DFT results

r2SCAN gives MoNi [P21/m] an absorption of a small sphere in water (400 to 700 nm) of 8.5 μm²/μm³ and an absorption of a small sphere in water (700 to 1350 nm) of 3.4 μm²/μm³.